Relaxed structures from a DFT study of these cases:
- a 2-atom W cluster on bare monoclinic WO3(001)
- a single W adatom on bare monoclinic WO3(001)
- a 3-atom W cluster on bare monoclinic WO3(001)
- a 4-atom W cluster on bare monoclinic WO3(001)
- a 5-atom W cluster on bare monoclinic WO3(001)
- a 6-atom W cluster on bare monoclinic WO3(001)

They can include metastable forms and reference structures, such as a clean host or a free molecule. Learned potentials proposed many of the starting structures, and made any amorphous part.

A slab (O96W36, net moment 0.6 μB), relaxed in PBEsol with the first 64 atoms held:
132
Lattice="10.4162 0 0 -0.0416 10.4161 0 0 0 34.3" pbc="T T F"
O 4.424 1.112 2
O 9.318 1.441 2.007
O 9.612 6.32 2
O 4.089 6.649 2.007
W 4.149 1.048 3.661
W 9.276 1.123 3.662
O 8.126 4.812 3.746
O 2.88 4.854 3.699
W 4.048 6.331 3.662
W 9.336 6.256 3.661
O 2.897 10.02 3.746
O 8.067 10.062 3.699
O 2.665 2.281 3.782
O 5.56 5.126 3.781
O 7.852 7.489 3.782
O 0.332 10.335 3.781
O 7.857 2.3 4.171
O 0.109 2.528 4.24
O 5.28 2.56 4.194
O 0.368 5.108 4.168
O 2.628 7.508 4.171
O 5.297 7.736 4.24
O 0.051 7.768 4.194
O 5.555 10.316 4.168
W 1.564 3.659 4.407
W 6.673 3.763 4.408
W 6.751 8.867 4.407
W 1.444 8.971 4.408
O 9.296 0.739 5.964
O 3.805 1.02 5.976
O 4.067 5.947 5.964
O 8.992 6.228 5.976
O 1.916 3.687 6.095
O 6.723 4.072 6.104
O 7.103 8.895 6.095
O 1.494 9.28 6.104
W 4.214 0.994 7.665
W 9.344 1.102 7.664
O 0.459 2.131 7.727
O 5.624 2.179 7.666
O 8.207 2.538 7.728
O 0.05 4.708 7.725
W 9.402 6.202 7.665
W 4.115 6.31 7.664
O 5.646 7.339 7.727
O 0.395 7.387 7.666
O 2.978 7.746 7.728
O 5.237 9.916 7.725
O 3.039 2.491 8.233
O 5.211 4.751 8.222
O 2.626 5.152 8.223
O 8.226 7.699 8.233
O -0.018 9.959 8.222
O 7.813 10.36 8.223
W 1.601 3.622 8.293
W 6.707 3.694 8.293
O 7.883 5.107 8.284
W 6.788 8.83 8.293
W 1.478 8.902 8.293
O 2.654 10.315 8.284
O 4.554 1.029 9.857
O 9.432 1.367 9.868
O 9.741 6.237 9.857
O 4.203 6.575 9.868
O 6.761 3.319 10.03
O 1.224 3.633 10.036
O 1.503 8.494 10.023
O 6.413 8.794 10.042
O 2.723 2.173 11.53
W 4.243 0.992 11.583
W 9.439 1.038 11.579
W 4.222 6.241 11.575
W 9.455 6.201 11.574
O 7.919 7.304 11.64
O 3.056 9.863 11.603
O 8.26 9.945 11.596
O 3.108 4.748 11.681
O 8.337 4.697 11.732
O 5.728 5.11 11.672
O 0.484 10.31 11.7
W 1.628 3.594 12.03
W 6.818 8.796 11.989
O 7.956 2.117 12.126
O 5.323 2.497 12.115
W 6.82 3.628 12.141
O 0.509 5.114 12.079
O 2.731 7.313 12.138
O 0.072 7.715 12.06
W 1.59 8.814 12.1
O 5.668 10.299 12.092
O 0.142 2.46 12.173
O 5.333 7.673 12.182
O 3.61 0.96 13.491
O 9.447 0.52 13.736
O 4.418 5.825 13.818
O 7.265 8.715 13.85
O 1.907 3.631 13.891
O 6.87 3.973 13.939
O 9.194 6.252 13.856
O 1.496 8.983 13.958
O 5.383 9.897 14.853
W 4.347 0.973 15.129
O 5.971 1.996 15.283
W 9.562 0.9 15.419
O 8.578 2.477 15.532
W 4.245 6.186 15.491
O 3.075 7.619 15.488
O 0.63 2.004 15.568
W 9.351 6.257 15.582
W 6.793 8.876 15.631
O 0.148 4.706 15.736
O 3.442 2.61 15.755
W 1.617 3.651 15.777
O 2.726 10.373 15.767
W 7.071 3.528 15.889
W 1.577 8.721 15.929
O 2.789 5.148 16.042
O 5.637 7.446 15.977
O 8.28 7.749 16.017
O 0.05 9.878 16.141
O 7.836 0.119 16.2
O 0.45 7.255 16.173
O 8.099 5.111 16.317
O 5.341 4.799 16.4
W 6.237 1.335 17.201
O 5.752 9.786 17.431
W 3.851 10.262 17.394
O 1.888 3.172 17.634
O 2.266 8.968 17.632
W 3.597 2.275 17.665
O 7.377 2.853 17.921
W 5.621 3.698 17.964

A slab (O96W36, net moment 0.6 μB), relaxed in rev-vdW-DF2 with the first 64 atoms held:
132
Lattice="10.4162 0 0 -0.0416 10.4161 0 0 0 34.3" pbc="T T F"
O 4.424 1.112 2
O 9.318 1.441 2.007
O 9.612 6.32 2
O 4.089 6.649 2.007
W 4.149 1.048 3.661
W 9.276 1.123 3.662
O 8.126 4.812 3.746
O 2.88 4.854 3.699
W 4.048 6.331 3.662
W 9.336 6.256 3.661
O 2.897 10.02 3.746
O 8.067 10.062 3.699
O 2.665 2.281 3.782
O 5.56 5.126 3.781
O 7.852 7.489 3.782
O 0.332 10.335 3.781
O 7.857 2.3 4.171
O 0.109 2.528 4.24
O 5.28 2.56 4.194
O 0.368 5.108 4.168
O 2.628 7.508 4.171
O 5.297 7.736 4.24
O 0.051 7.768 4.194
O 5.555 10.316 4.168
W 1.564 3.659 4.407
W 6.673 3.763 4.408
W 6.751 8.867 4.407
W 1.444 8.971 4.408
O 9.296 0.739 5.964
O 3.805 1.02 5.976
O 4.067 5.947 5.964
O 8.992 6.228 5.976
O 1.916 3.687 6.095
O 6.723 4.072 6.104
O 7.103 8.895 6.095
O 1.494 9.28 6.104
W 4.214 0.994 7.665
W 9.344 1.102 7.664
O 0.459 2.131 7.727
O 5.624 2.179 7.666
O 8.207 2.538 7.728
O 0.05 4.708 7.725
W 9.402 6.202 7.665
W 4.115 6.31 7.664
O 5.646 7.339 7.727
O 0.395 7.387 7.666
O 2.978 7.746 7.728
O 5.237 9.916 7.725
O 3.039 2.491 8.233
O 5.211 4.751 8.222
O 2.626 5.152 8.223
O 8.226 7.699 8.233
O -0.018 9.959 8.222
O 7.813 10.36 8.223
W 1.601 3.622 8.293
W 6.707 3.694 8.293
O 7.883 5.107 8.284
W 6.788 8.83 8.293
W 1.478 8.902 8.293
O 2.654 10.315 8.284
O 4.554 1.029 9.857
O 9.432 1.367 9.868
O 9.741 6.237 9.857
O 4.203 6.575 9.868
O 6.759 3.286 10.032
O 1.191 3.633 10.037
O 1.507 8.464 10.023
O 6.381 8.793 10.044
O 2.68 2.127 11.505
W 4.214 0.994 11.58
W 9.456 1.002 11.577
O 3.134 4.702 11.644
W 4.24 6.208 11.574
W 9.434 6.199 11.578
O 7.875 7.262 11.636
O 3.098 9.812 11.605
O 8.286 9.9 11.564
O 8.37 4.645 11.732
O 5.768 5.118 11.655
O 0.526 10.322 11.679
W 1.611 3.594 12.043
W 6.798 8.799 12.003
O 5.279 2.514 12.147
O 0.533 5.136 12.104
O 0.038 7.736 12.075
W 1.604 8.779 12.119
O 5.689 10.327 12.117
O 7.929 2.059 12.158
O 0.113 2.469 12.212
W 6.832 3.591 12.158
O 2.704 7.255 12.17
O 5.3 7.681 12.215
O 3.537 0.937 13.521
O 9.457 0.439 13.742
O 4.431 5.745 13.826
O 1.963 3.619 13.892
O 9.169 6.23 13.868
O 7.285 8.706 13.859
O 6.878 3.963 13.956
O 1.5 8.99 13.969
O 5.359 9.85 14.859
W 4.351 0.942 15.123
O 5.994 1.942 15.306
W 9.591 0.861 15.42
O 3.106 7.611 15.449
O 0.682 1.953 15.536
O 8.621 2.463 15.526
W 4.261 6.148 15.497
W 9.364 6.23 15.6
O 0.154 4.652 15.714
W 6.809 8.851 15.657
O 3.49 2.601 15.792
W 1.64 3.617 15.789
O 2.716 10.38 15.826
W 7.1 3.5 15.915
O 5.662 7.4 15.997
O 8.31 7.738 16.044
W 1.602 8.686 15.957
O 2.791 5.143 16.092
O 7.859 0.102 16.212
O 0.486 7.201 16.194
O 0.059 9.839 16.184
O 5.361 4.754 16.419
O 8.124 5.09 16.379
W 6.282 1.325 17.248
W 3.878 10.248 17.438
O 5.784 9.756 17.452
W 3.625 2.259 17.717
O 1.886 3.127 17.654
O 2.304 8.902 17.661
O 7.432 2.833 17.976
W 5.663 3.686 18.015

A slab (O96W36, net moment 1 μB), relaxed in PBEsol with the first 64 atoms held:
132
Lattice="10.4162 0 0 -0.0416 10.4161 0 0 0 34.3" pbc="T T F"
O 4.424 1.112 2
O 9.318 1.441 2.007
O 9.612 6.32 2
O 4.089 6.649 2.007
W 4.149 1.048 3.661
W 9.276 1.123 3.662
O 8.126 4.812 3.746
O 2.88 4.854 3.699
W 4.048 6.331 3.662
W 9.336 6.256 3.661
O 2.897 10.02 3.746
O 8.067 10.062 3.699
O 2.665 2.281 3.782
O 5.56 5.126 3.781
O 7.852 7.489 3.782
O 0.332 10.335 3.781
O 7.857 2.3 4.171
O 0.109 2.528 4.24
O 5.28 2.56 4.194
O 0.368 5.108 4.168
O 2.628 7.508 4.171
O 5.297 7.736 4.24
O 0.051 7.768 4.194
O 5.555 10.316 4.168
W 1.564 3.659 4.407
W 6.673 3.763 4.408
W 6.751 8.867 4.407
W 1.444 8.971 4.408
O 9.296 0.739 5.964
O 3.805 1.02 5.976
O 4.067 5.947 5.964
O 8.992 6.228 5.976
O 1.916 3.687 6.095
O 6.723 4.072 6.104
O 7.103 8.895 6.095
O 1.494 9.28 6.104
W 4.214 0.994 7.665
W 9.344 1.102 7.664
O 0.459 2.131 7.727
O 5.624 2.179 7.666
O 8.207 2.538 7.728
O 0.05 4.708 7.725
W 9.402 6.202 7.665
W 4.115 6.31 7.664
O 5.646 7.339 7.727
O 0.395 7.387 7.666
O 2.978 7.746 7.728
O 5.237 9.916 7.725
O 3.039 2.491 8.233
O 5.211 4.751 8.222
O 2.626 5.152 8.223
O 8.226 7.699 8.233
O -0.018 9.959 8.222
O 7.813 10.36 8.223
W 1.601 3.622 8.293
W 6.707 3.694 8.293
O 7.883 5.107 8.284
W 6.788 8.83 8.293
W 1.478 8.902 8.293
O 2.654 10.315 8.284
O 4.554 1.029 9.857
O 9.432 1.367 9.868
O 9.741 6.237 9.857
O 4.203 6.575 9.868
O 6.738 3.329 10.032
O 1.24 3.577 10.032
O 1.474 8.525 10.041
O 6.434 8.77 10.033
W 4.275 0.992 11.599
W 9.401 1.003 11.568
O 3.085 4.704 11.592
W 4.176 6.21 11.57
W 9.459 6.201 11.565
O 3.067 9.877 11.641
O 8.264 9.912 11.571
O 2.739 2.128 11.72
O 8.343 4.684 11.686
O 7.909 7.277 11.654
O 5.711 5.094 11.754
O 0.477 10.317 11.767
O 0.511 5.132 12.009
O 2.691 7.292 12.033
O 7.934 2.098 12.071
O 5.336 2.485 12.136
W 1.593 3.58 12.066
W 6.838 3.629 12.123
O 0.057 7.716 12.133
W 1.591 8.815 12.055
W 6.81 8.757 12.071
O 5.701 10.274 12.076
O 0.121 2.46 12.156
O 5.32 7.649 12.184
O 3.851 0.783 13.616
O 9.355 0.622 13.726
O 4.037 5.873 13.739
O 1.741 3.796 13.883
O 6.992 3.915 13.932
O 9.169 6.079 13.857
O 7.278 8.709 13.852
O 1.679 8.929 13.994
O 5.874 2.074 15.116
W 4.421 1.047 15.288
O 5.405 9.772 15.29
W 9.492 0.911 15.416
W 4.266 6.112 15.429
O 0.527 2.081 15.506
O 3.178 2.526 15.543
O 5.784 7.173 15.467
W 9.371 6.095 15.565
O 8.398 2.385 15.814
W 6.932 8.703 15.803
W 6.88 3.531 15.904
W 1.651 3.627 15.851
O 5.339 4.67 15.945
O 0.488 7.241 15.852
O 3.247 7.662 15.94
W 1.593 8.687 15.854
O 0.131 4.696 16.007
O 0.189 9.957 16.031
O 8.002 10.223 16.029
O 2.775 5.108 16.095
O 2.906 10.288 16.113
O 8.36 7.555 16.172
O 8 4.998 16.26
W 4.628 9.693 17.296
W 2.742 1.425 17.436
O 6.326 2.772 17.514
O 6.257 8.694 17.598
O 1.708 3.055 17.683
O 1.761 8.859 17.884
W 5.011 1.468 18.198
W 2.807 9.907 18.961

A slab (O96W36, net moment 1.2 μB), relaxed in rev-vdW-DF2 with the first 64 atoms held:
132
Lattice="10.4162 0 0 -0.0416 10.4161 0 0 0 34.3" pbc="T T F"
O 4.424 1.112 2
O 9.318 1.441 2.007
O 9.612 6.32 2
O 4.089 6.649 2.007
W 4.149 1.048 3.661
W 9.276 1.123 3.662
O 8.126 4.812 3.746
O 2.88 4.854 3.699
W 4.048 6.331 3.662
W 9.336 6.256 3.661
O 2.897 10.02 3.746
O 8.067 10.062 3.699
O 2.665 2.281 3.782
O 5.56 5.126 3.781
O 7.852 7.489 3.782
O 0.332 10.335 3.781
O 7.857 2.3 4.171
O 0.109 2.528 4.24
O 5.28 2.56 4.194
O 0.368 5.108 4.168
O 2.628 7.508 4.171
O 5.297 7.736 4.24
O 0.051 7.768 4.194
O 5.555 10.316 4.168
W 1.564 3.659 4.407
W 6.673 3.763 4.408
W 6.751 8.867 4.407
W 1.444 8.971 4.408
O 9.296 0.739 5.964
O 3.805 1.02 5.976
O 4.067 5.947 5.964
O 8.992 6.228 5.976
O 1.916 3.687 6.095
O 6.723 4.072 6.104
O 7.103 8.895 6.095
O 1.494 9.28 6.104
W 4.214 0.994 7.665
W 9.344 1.102 7.664
O 0.459 2.131 7.727
O 5.624 2.179 7.666
O 8.207 2.538 7.728
O 0.05 4.708 7.725
W 9.402 6.202 7.665
W 4.115 6.31 7.664
O 5.646 7.339 7.727
O 0.395 7.387 7.666
O 2.978 7.746 7.728
O 5.237 9.916 7.725
O 3.039 2.491 8.233
O 5.211 4.751 8.222
O 2.626 5.152 8.223
O 8.226 7.699 8.233
O -0.018 9.959 8.222
O 7.813 10.36 8.223
W 1.601 3.622 8.293
W 6.707 3.694 8.293
O 7.883 5.107 8.284
W 6.788 8.83 8.293
W 1.478 8.902 8.293
O 2.654 10.315 8.284
O 4.554 1.029 9.857
O 9.432 1.367 9.868
O 9.741 6.237 9.857
O 4.203 6.575 9.868
O 6.735 3.305 10.033
O 1.209 3.569 10.033
O 1.473 8.5 10.041
O 6.402 8.764 10.035
O 8.288 9.861 11.535
W 4.278 0.988 11.604
W 9.393 0.968 11.566
O 3.114 4.646 11.556
W 4.162 6.176 11.568
W 9.461 6.196 11.57
O 7.869 7.224 11.645
O 3.107 9.822 11.644
O 2.696 2.072 11.704
O 8.379 4.63 11.687
O 5.746 5.109 11.755
O 0.51 10.335 11.761
O 0.542 5.149 12.033
O 7.898 2.043 12.097
W 1.577 3.553 12.081
W 6.849 3.617 12.145
O 2.659 7.23 12.052
O 0.023 7.733 12.148
W 6.794 8.73 12.084
W 1.603 8.803 12.076
O 5.729 10.293 12.104
O 0.082 2.472 12.197
O 5.297 2.505 12.156
O 5.286 7.658 12.228
O 3.813 0.767 13.645
O 9.358 0.552 13.735
O 4.029 5.798 13.751
O 1.791 3.768 13.89
O 9.129 6.047 13.867
O 7.32 8.698 13.852
O 6.996 3.909 13.954
O 1.689 8.919 14.004
O 5.922 2.001 15.132
W 4.429 1.012 15.307
O 5.388 9.707 15.289
W 9.517 0.877 15.425
W 4.29 6.078 15.438
O 5.838 7.104 15.432
O 0.591 2.007 15.487
O 3.241 2.535 15.603
W 9.367 6.053 15.576
O 8.453 2.387 15.827
O 0.525 7.166 15.849
W 6.948 8.682 15.818
W 6.893 3.488 15.949
W 1.679 3.598 15.883
O 3.303 7.65 15.947
W 1.598 8.64 15.88
O 0.113 4.619 15.984
O 5.326 4.605 15.989
O 2.762 5.107 16.138
O 0.155 9.893 16.071
O 7.973 10.23 16.062
O 8.403 7.554 16.19
O 2.89 10.269 16.15
O 7.984 4.986 16.317
W 4.624 9.634 17.325
W 2.742 1.374 17.509
O 6.364 2.719 17.559
O 6.253 8.603 17.611
O 1.687 3.019 17.715
O 1.758 8.783 17.917
W 5.03 1.404 18.253
W 2.801 9.835 19.014

A slab (O96W37, net moment 1.6 μB), relaxed in r2SCAN+rVV10 with the first 64 atoms held:
133
Lattice="10.4162 0 0 -0.0416 10.4161 0 0 0 34.3" pbc="T T F"
O 4.424 1.112 2
O 9.318 1.441 2.007
O 9.612 6.32 2
O 4.089 6.649 2.007
W 4.149 1.048 3.661
W 9.276 1.123 3.662
O 8.126 4.812 3.746
O 2.88 4.854 3.699
W 4.048 6.331 3.662
W 9.336 6.256 3.661
O 2.897 10.02 3.746
O 8.067 10.062 3.699
O 2.665 2.281 3.782
O 5.56 5.126 3.781
O 7.852 7.489 3.782
O 0.332 10.335 3.781
O 7.857 2.3 4.171
O 0.109 2.528 4.24
O 5.28 2.56 4.194
O 0.368 5.108 4.168
O 2.628 7.508 4.171
O 5.297 7.736 4.24
O 0.051 7.768 4.194
O 5.555 10.316 4.168
W 1.564 3.659 4.407
W 6.673 3.763 4.408
W 6.751 8.867 4.407
W 1.444 8.971 4.408
O 9.296 0.739 5.964
O 3.805 1.02 5.976
O 4.067 5.947 5.964
O 8.992 6.228 5.976
O 1.916 3.687 6.095
O 6.723 4.072 6.104
O 7.103 8.895 6.095
O 1.494 9.28 6.104
W 4.214 0.994 7.665
W 9.344 1.102 7.664
O 0.459 2.131 7.727
O 5.624 2.179 7.666
O 8.207 2.538 7.728
O 0.05 4.708 7.725
W 9.402 6.202 7.665
W 4.115 6.31 7.664
O 5.646 7.339 7.727
O 0.395 7.387 7.666
O 2.978 7.746 7.728
O 5.237 9.916 7.725
O 3.039 2.491 8.233
O 5.211 4.751 8.222
O 2.626 5.152 8.223
O 8.226 7.699 8.233
O -0.018 9.959 8.222
O 7.813 10.36 8.223
W 1.601 3.622 8.293
W 6.707 3.694 8.293
O 7.883 5.107 8.284
W 6.788 8.83 8.293
W 1.478 8.902 8.293
O 2.654 10.315 8.284
O 4.554 1.029 9.857
O 9.432 1.367 9.868
O 9.741 6.237 9.857
O 4.203 6.575 9.868
O 6.735 3.31 9.999
O 1.186 3.57 10
O 1.528 8.499 9.992
O 6.357 8.799 9.99
O 3.008 4.713 11.502
O 7.88 7.364 11.52
O 8.203 9.923 11.507
W 4.221 1.03 11.553
W 9.387 0.962 11.551
O 2.703 2.097 11.586
W 4.162 6.165 11.558
W 9.385 6.252 11.575
O 3.086 9.894 11.636
O 8.271 4.717 11.747
O 0.455 10.293 11.7
O 5.66 5.06 11.76
O 0.11 7.72 12.029
O 7.931 2.101 12.078
O 5.287 2.478 12.099
W 1.555 3.574 12.098
O 0.455 5.059 12.147
O 2.713 7.321 12.086
W 1.613 8.823 12.112
W 6.746 8.787 12.114
O 5.653 10.283 12.103
O 0.119 2.414 12.209
W 6.822 3.592 12.208
O 5.321 7.621 12.207
O 9.008 6.481 13.609
O 9.199 0.467 13.712
O 3.97 5.727 13.732
O 3.875 0.93 13.787
O 2.108 3.465 13.832
O 7.168 8.828 13.886
O 1.676 9.15 13.902
O 6.81 3.717 13.985
O 1.111 6.948 14.823
O 0.392 2.051 15.173
O 0.363 4.681 15.244
W 9.748 6.296 15.211
O 5.448 7.453 15.166
W 9.455 0.88 15.366
W 4.201 6.021 15.414
W 4.151 0.931 15.482
O 8.393 4.717 15.632
O 5.457 2.276 15.706
W 1.677 3.426 15.784
W 1.697 8.481 15.804
W 6.611 8.679 15.84
O 5.5 10.108 15.899
O 8.205 2.073 15.98
O 8.12 7.223 16.029
O 2.91 9.934 16.049
W 6.846 3.558 16.094
O 2.943 4.732 16.066
O 5.595 4.997 16.071
O 2.896 2.085 16.25
O 8.253 9.81 16.161
O 0.258 10.116 16.228
O 3.153 7.314 16.264
W 9.671 8.443 16.696
W 9.5 4.38 17.247
O 0.792 3.45 17.441
O 1.056 8.068 17.635
O 6.523 8.187 17.578
O 6.371 3.298 17.925
W 7.829 6.604 18.064
W 10.196 6.543 18.287
W 7.687 4.292 18.841

A slab (O96W37, net moment 1.9 μB), relaxed in r2SCAN+rVV10 with the first 64 atoms held:
133
Lattice="10.4162 0 0 -0.0416 10.4161 0 0 0 34.3" pbc="T T F"
O 4.424 1.112 2
O 9.318 1.441 2.007
O 9.612 6.32 2
O 4.089 6.649 2.007
W 4.149 1.048 3.661
W 9.276 1.123 3.662
O 8.126 4.812 3.746
O 2.88 4.854 3.699
W 4.048 6.331 3.662
W 9.336 6.256 3.661
O 2.897 10.02 3.746
O 8.067 10.062 3.699
O 2.665 2.281 3.782
O 5.56 5.126 3.781
O 7.852 7.489 3.782
O 0.332 10.335 3.781
O 7.857 2.3 4.171
O 0.109 2.528 4.24
O 5.28 2.56 4.194
O 0.368 5.108 4.168
O 2.628 7.508 4.171
O 5.297 7.736 4.24
O 0.051 7.768 4.194
O 5.555 10.316 4.168
W 1.564 3.659 4.407
W 6.673 3.763 4.408
W 6.751 8.867 4.407
W 1.444 8.971 4.408
O 9.296 0.739 5.964
O 3.805 1.02 5.976
O 4.067 5.947 5.964
O 8.992 6.228 5.976
O 1.916 3.687 6.095
O 6.723 4.072 6.104
O 7.103 8.895 6.095
O 1.494 9.28 6.104
W 4.214 0.994 7.665
W 9.344 1.102 7.664
O 0.459 2.131 7.727
O 5.624 2.179 7.666
O 8.207 2.538 7.728
O 0.05 4.708 7.725
W 9.402 6.202 7.665
W 4.115 6.31 7.664
O 5.646 7.339 7.727
O 0.395 7.387 7.666
O 2.978 7.746 7.728
O 5.237 9.916 7.725
O 3.039 2.491 8.233
O 5.211 4.751 8.222
O 2.626 5.152 8.223
O 8.226 7.699 8.233
O -0.018 9.959 8.222
O 7.813 10.36 8.223
W 1.601 3.622 8.293
W 6.707 3.694 8.293
O 7.883 5.107 8.284
W 6.788 8.83 8.293
W 1.478 8.902 8.293
O 2.654 10.315 8.284
O 4.554 1.029 9.857
O 9.432 1.367 9.868
O 9.741 6.237 9.857
O 4.203 6.575 9.868
O 6.737 3.251 9.985
O 1.225 3.543 10.008
O 1.503 8.473 9.976
O 6.44 8.751 10.012
O 3.028 4.7 11.517
W 4.247 0.98 11.566
W 9.435 0.965 11.552
O 8.317 4.663 11.575
W 4.186 6.172 11.565
W 9.438 6.194 11.569
O 3.07 9.893 11.629
O 8.262 9.906 11.558
O 0.478 10.281 11.645
O 2.741 2.116 11.719
O 5.701 5.058 11.673
O 7.937 7.309 11.789
O 5.688 10.294 12.008
O 7.972 2.065 12.113
O 5.334 2.469 12.136
W 1.607 3.57 12.139
W 6.856 3.585 12.122
O 0.5 5.056 12.073
O 2.738 7.326 12.098
O 0.095 7.667 12.101
W 6.786 8.8 12.129
O 0.156 2.417 12.218
O 5.357 7.636 12.203
W 1.598 8.807 12.191
O 4.052 5.689 13.622
O 3.925 0.739 13.699
O 9.166 5.96 13.734
O 9.476 0.389 13.798
O 7.026 3.905 13.866
O 1.537 9.095 13.919
O 7.079 9.078 13.932
O 1.949 3.617 13.967
O 5.569 7.537 15.074
O 5.795 1.997 15.205
W 4.169 6.305 15.258
W 4.085 0.841 15.425
O 8.494 2.392 15.414
W 9.399 6.144 15.433
W 9.499 0.819 15.455
O 5.589 4.877 15.6
O 2.991 7.657 15.556
O 0.577 1.948 15.681
O 8.342 7.67 15.703
O 0.142 4.626 15.758
O 0.441 7.199 15.834
W 6.816 8.72 15.847
W 1.568 3.515 15.905
W 7.03 3.518 15.868
O 3.258 2.408 16.001
O 2.852 5.11 16.133
O 2.671 10.261 16.09
O 5.348 10.071 16.168
O 8.135 5.1 16.349
W 1.531 8.702 16.251
O -0.004 9.844 16.263
O 7.841 0.031 16.375
W 6.261 1.437 17
W 5.873 5.829 17.315
O 6.398 7.718 17.433
O 1.837 3.417 17.733
O 7.591 2.736 17.825
O 1.758 8.428 17.909
W 3.874 2.568 18.016
W 3.7 5.004 17.963
W 5.963 3.57 18.542

A slab (O96W37, net moment 2 μB), relaxed in r2SCAN+rVV10 with the first 64 atoms held:
133
Lattice="10.4162 0 0 -0.0416 10.4161 0 0 0 34.3" pbc="T T F"
O 4.424 1.112 2
O 9.318 1.441 2.007
O 9.612 6.32 2
O 4.089 6.649 2.007
W 4.149 1.048 3.661
W 9.276 1.123 3.662
O 8.126 4.812 3.746
O 2.88 4.854 3.699
W 4.048 6.331 3.662
W 9.336 6.256 3.661
O 2.897 10.02 3.746
O 8.067 10.062 3.699
O 2.665 2.281 3.782
O 5.56 5.126 3.781
O 7.852 7.489 3.782
O 0.332 10.335 3.781
O 7.857 2.3 4.171
O 0.109 2.528 4.24
O 5.28 2.56 4.194
O 0.368 5.108 4.168
O 2.628 7.508 4.171
O 5.297 7.736 4.24
O 0.051 7.768 4.194
O 5.555 10.316 4.168
W 1.564 3.659 4.407
W 6.673 3.763 4.408
W 6.751 8.867 4.407
W 1.444 8.971 4.408
O 9.296 0.739 5.964
O 3.805 1.02 5.976
O 4.067 5.947 5.964
O 8.992 6.228 5.976
O 1.916 3.687 6.095
O 6.723 4.072 6.104
O 7.103 8.895 6.095
O 1.494 9.28 6.104
W 4.214 0.994 7.665
W 9.344 1.102 7.664
O 0.459 2.131 7.727
O 5.624 2.179 7.666
O 8.207 2.538 7.728
O 0.05 4.708 7.725
W 9.402 6.202 7.665
W 4.115 6.31 7.664
O 5.646 7.339 7.727
O 0.395 7.387 7.666
O 2.978 7.746 7.728
O 5.237 9.916 7.725
O 3.039 2.491 8.233
O 5.211 4.751 8.222
O 2.626 5.152 8.223
O 8.226 7.699 8.233
O -0.018 9.959 8.222
O 7.813 10.36 8.223
W 1.601 3.622 8.293
W 6.707 3.694 8.293
O 7.883 5.107 8.284
W 6.788 8.83 8.293
W 1.478 8.902 8.293
O 2.654 10.315 8.284
O 4.554 1.029 9.857
O 9.432 1.367 9.868
O 9.741 6.237 9.857
O 4.203 6.575 9.868
O 6.759 3.25 9.995
O 1.217 3.596 9.994
O 1.5 8.469 9.99
O 6.423 8.763 10.007
W 4.185 0.999 11.59
W 9.438 0.99 11.564
O 2.717 2.151 11.633
O 3.053 4.728 11.626
O 8.34 4.666 11.592
O 5.705 5.087 11.625
W 4.203 6.194 11.561
W 9.425 6.203 11.554
O 3.058 9.864 11.601
O 8.26 9.892 11.571
O 7.907 7.285 11.66
O 0.49 10.278 11.681
W 6.832 3.585 12.011
O 7.958 2.074 12.106
O 5.345 2.493 12.088
O 0.476 5.104 12.088
O 2.723 7.301 12.11
O 0.067 7.7 12.089
W 1.593 8.787 12.136
W 6.801 8.798 12.121
O 5.7 10.258 12.078
O 0.135 2.434 12.165
W 1.587 3.605 12.191
O 5.34 7.637 12.206
O 3.895 0.903 13.567
O 9.43 0.516 13.716
O 6.973 4.051 13.824
O 4.215 5.71 13.788
O 1.8 3.648 13.946
O 9.134 6.136 13.853
O 7.28 8.718 13.909
O 1.586 8.975 13.942
O 5.866 2.08 14.968
O 5.331 9.669 15.109
W 4.428 0.82 15.293
W 9.486 0.834 15.4
O 8.494 2.457 15.518
W 4.2 6.037 15.467
W 9.395 6.073 15.547
O 3.307 2.566 15.569
W 6.962 3.495 15.605
O 3.115 7.544 15.638
O 0.601 1.939 15.705
O 0.11 4.621 15.799
O 5.721 7.116 15.762
W 6.833 8.659 15.825
O 2.754 10.316 15.814
O 0.468 7.205 15.919
W 1.596 8.683 15.943
O 0.071 9.818 15.995
W 1.639 3.481 16.102
O 7.896 10.382 16.092
O 5.219 4.487 16.205
O 7.963 4.978 16.211
O 2.736 5.056 16.176
O 8.305 7.563 16.158
W 4.443 2.764 17.17
O 6.484 2.591 17.392
O 6.227 9.178 17.503
W 5.934 0.699 17.721
O 1.965 8.948 17.724
W 3.169 0.217 17.819
O 1.086 3.457 17.938
W 2.583 2.467 18.666
W 4.534 1.026 19.631
